At the PBEsol+D3(BJ) level, Ga<sub>2</sub>AlPSb<sub>2</sub> (Imm2) (remark: doubtful: the gap is so narrow that the bands may be inverted) shows a directionally averaged hole effective mass (harmonic mean) of 0.077 m_0.
At the r2SCAN level, KAgSnCl<sub>6</sub> (P312) (remark: doubtful) shows a directionally averaged hole effective mass (harmonic mean) of 3.401 m_0.
At the r²SCAN-L level, PbZnSSe (P6<sub>3</sub>mc) shows a directionally averaged hole effective mass (harmonic mean) of 0.539 m_0.
At the PBEsol level, SrH<sub>2</sub>PbO<sub>2</sub>Cl<sub>2</sub> (Cm) shows a directionally averaged hole effective mass (harmonic mean) of 2.053 m_0, a polycrystalline shear modulus in the Voigt-Reuss-Hill approximation of 11.44 GPa, an E<sub>Hill</sub> of 30.68 GPa, a highest zone-center phonon frequency of the computed cell of 3621 cm^-1, a Poisson's ratio from the Hill-averaged bulk and shear moduli of 0.341 and a v<sub>L</sub> (polycrystal) of 3.141 km s⁻¹.
According to r2SCAN, Be<sub>2</sub>Zn<sub>3</sub>Se<sub>4</sub>Te (R3m) has a directionally averaged hole effective mass (harmonic mean) of 0.368 m_0.
According to TASK, Zr<sub>2</sub>N<sub>2</sub>O (I4/mmm) (remark: doubtful) has a directionally averaged hole effective mass (harmonic mean) of 0.731 m_0.
According to v2-sregTM, BeMg<sub>3</sub>Te<sub>2</sub>S<sub>2</sub> (Cm) has a directionally averaged hole effective mass (harmonic mean) of 0.639 m_0.
According to WC, Cs<sub>3</sub>AuI<sub>2</sub> (I4/mmm) has a directionally averaged hole effective mass (harmonic mean) of 1.318 m_0.
According to optB86b-vdW, Pb<sub>3</sub>CdSTe<sub>3</sub> (R3m) has a directionally averaged hole effective mass (harmonic mean) of 0.320 m_0.
At the PBEsol level, tetragonal BeAg2SiS4 (No. 82) shows a directionally averaged hole effective mass (harmonic mean) of 0.887 m_0, a polycrystalline shear modulus in the Voigt-Reuss-Hill approximation of 24.81 GPa, an E<sub>Hill</sub> of 67.43 GPa, a stiffness matrix element C11 of 108.8 GPa, a stiffness matrix element C12 of 70.96 GPa and a stiffness matrix element C13 of 66.64 GPa.
According to MS0, Tl2SnCd2Te4 (C2/m) has a directionally averaged hole effective mass (harmonic mean) of 0.294 m_0.
According to r2SCAN, Sn3MgSe2Te2 (R3m) (remark: doubtful: the gap is so narrow that the bands may be inverted) has a directionally averaged hole effective mass (harmonic mean) of 0.238 m_0.
According to r2SCAN, InB<sub>3</sub>N<sub>3</sub>P (R3m) has a directionally averaged hole effective mass (harmonic mean) of 0.364 m_0.
According to r2SCAN, Sr<sub>2</sub>CdTeO<sub>6</sub> (Fm-3m) (remark: doubtful) has a directionally averaged hole effective mass (harmonic mean) of 1.292 m_0.
According to PBEsol, Cd<sub>6</sub>S<sub>5</sub>Se (P31m) has a directionally averaged hole effective mass (harmonic mean) of 0.295 m_0, a polycrystalline shear modulus in the Voigt-Reuss-Hill approximation of 16.89 GPa, an E<sub>Hill</sub> of 46.30 GPa, a stiffness matrix element C11 of 83.39 GPa and a stiffness matrix element C12 of 50.85 GPa.
According to LDA, PbSi<sub>5</sub>C<sub>6</sub> (P31m) has a directionally averaged hole effective mass (harmonic mean) of 0.687 m_0.